Simulation summary

RPBE//rev-vdW-DF2 predicts that adsorbed SiCl4 on tetragonal WSi2(112) (Si termination, 4.8 Cl/nm² preadsorbed) (simulation cell of 1.24 nm² in the surface plane) (remark: the same calculation in rev-vdW-DF2 missed its lab check on clean surfaces) has an adsorption energy E_ads (negative = bound) of 0.17 eV and a change in adsorption energy relative to the clean surface (positive = weaker binding) of -0.06 eV.
r2SCAN+rVV10//rev-vdW-DF2 predicts that adsorbed RuH2(PF3)4 on Ru(0001) with preadsorbed NH at 5.7 per nm² (simulation cell of 1.59 nm² in the surface plane) (remark: the same calculation in rev-vdW-DF2 missed its lab check on clean surfaces; an adsorbed state may be short-lived; only a state on top of the layer, and a chemisorbed one may have been missed; it may split as it lands) has an adsorption energy E_ads (negative = bound) of -0.89 eV.
vdW-DF2 gives OH adsorbed on Pt(111)-(2×2)-O with 0.25 ML O in fcc hollows (intact molecule, surface coverage 0.94 nm^-2) (remark: not checked against measurements) an adsorption energy (negative if bound) of -1.98 eV.
RPBE//rev-vdW-DF2 gives Rh(hfac)(CO)2 adsorbed on Rh(111) precovered with 0.6 hfac per nm² (1.57 nm² cell, hfac: hexafluoroacetylacetonate) (remark: the same calculation in rev-vdW-DF2 missed its lab check on clean surfaces) an adsorption energy E_ads (negative = bound) of 0.05 eV and a change in adsorption energy relative to the clean surface (positive = weaker binding) of 0.46 eV.